Simulation summary

InGaSSe (R3m), neutral vacant sulfur site, 28-atom supercell, elemental reference states; DFT (LDA) (remark: doubtful: it includes the strain energy of another functional's geometry); formation energy E_f: 3.48 eV
W4SeTe7 (Pm), neutral Te-on-W antisite (site 2 of 4), 24-atom cell, from the pure elements; vdW-DF-cx (remark: doubtful: it includes the strain energy of another functional's geometry); formation energy E_f: 2.29 eV
HfTi4Se10 (P-3m1), neutral vacant titanium site (site 1 of 2), 45-atom supercell, elemental reference states; MACE-MPA-0 (machine-learned potential) (remark: doubtful: it includes the strain energy of another functional's geometry); formation energy E_f: 5.40 eV
ε-FeSi-type nickel monosilicide, neutral antisite silicon on the nickel sublattice, in the silicon-rich limit, using a cell of 32 atoms; PET-MAD-S 1.6 (machine-learned potential); formation energy E_f: 2.68 eV
NiAs-type nickel antimonide, neutral vacant nickel site, in the antimony-rich limit, using a cell of 48 atoms; SevenNet-0 (machine-learned potential); formation energy E_f: -0.15 eV
TiPtGe (R3m), neutral vacant titanium site, biaxially strained by -0.5% in the (111) plane, supercell of 24 atoms, pure-element chemical potentials; DFT (r2SCAN); formation energy E_f: 4.47 eV
La4BiSb (I4mm), neutral Sb vacancy, 30-atom cell, from the pure elements; PBE+D3(BJ); formation energy E_f: 4.44 eV
Ti2GaC MAX phase, neutral vacant gallium site, 32-atom supercell, elemental reference states; vdW-DF-cx (remark: doubtful: it includes the strain energy of another functional's geometry); formation energy E_f: 3.01 eV
SnGe3O8 (Cmmm), neutral vacant oxygen site (site 2 of 3), 24-atom supercell, elemental reference states; DFT-PBE (remark: doubtful: it includes the strain energy of another functional's geometry); formation energy E_f: 3.81 eV
WSiC2 (P3m1), neutral vacant carbon site (next to 1 Si and 3 W), 36-atom supercell, elemental reference states; DFT-PBEsol; formation energy E_f: 0.20 eV
hafnium titanate (P21), neutral oxygen self-interstitial, 24-atom supercell, elemental reference states; r2SCAN+rVV10 (remark: doubtful: it includes the strain energy of another functional's geometry); formation energy E_f: 1.73 eV
LiB2C4 (Cmmm), neutral C-on-B antisite, 28-atom cell, from the pure elements; PBE+D3(BJ) (remark: doubtful: it includes the strain energy of another functional's geometry); formation energy E_f: -1.40 eV